A free-standing 2D crystal of hafnium(IV) sulfide (HfS2) was studied in hybrid DFT (HSE06), where its calculated largest gap near EF equals 2.184 eV and its calculated energy gap between occupied and unoccupied states equals 2.184 eV. Within DFT (r2SCAN), SrAs2Se3S [P1] is found to have a mass per unit volume of 4.151 g/cm^3, a mean NN distance of 2.418 Å, a unit-cell edge length a of 5.776 Å, a lattice constant b of 6.132 Å, a c-axis length of 6.267 Å and a ⟨dNN⟩ for S of 2.193 Å. Within DFT (r2SCAN), Y6Mg3ZnGa2 [Cm] is found to have a mass per unit volume of 4.528 g/cm^3, a mean NN distance of 3.085 Å, a unit-cell edge length a of 15.62 Å, a lattice constant b of 5.170 Å, a c-axis length of 8.982 Å and a ∠(a, c) of the conventional cell of 124.9 deg. Within DFT-PBEsol, Ta4GaTe2Se2S4 [Imm2] is found to have a polycrystalline transverse sound velocity of 2.066 km s⁻¹ and a Debye characteristic temperature from elastic data of 243.9 K.